First-principles data

Q: What does PBE give for GeBi2Se2Te2 in I-4m2, no. 119 (at a pressure of 8 GPa)?
A: The relative volume variation is -12.95 %.

Task: estimate the PBEsol result for Fe9PtNi2 in P4/mmm (at 5 GPa).
Answer: relative volume variation -3.195 %

Task: estimate the PBEsol result for geikielite (magnesium titanium trioxide) (at a pressure of 2.5 GPa).
Answer: relative volume variation -1.396 %

Q: What does PBE give for BaHfO2F2 in R3m, no. 160 (at a pressure of 3 GPa)?
A: The relative volume variation is -2.495 %.

Q: What does PBEsol give for Hf2SnO6 in P-3m1, no. 164 (at a pressure of 5 GPa)?
A: The relative volume variation is -1.932 %.

Task: estimate the r2SCAN result for ordered Sn0.4375Ge0.125Si0.4375 in P3m1, no. 156 (at a pressure of 3 GPa).
Answer: relative volume variation -4.365 %

Q: What does rev-vdW-DF2 give for Ge3Sn2C3 in P3m1, no. 156 (at a pressure of 4 GPa)?
A: The relative volume variation is -5.113 %.

Q: What does PBE give for TaVO5 in I4mm (at 8 GPa)?
A: The relative volume variation is -5.396 %.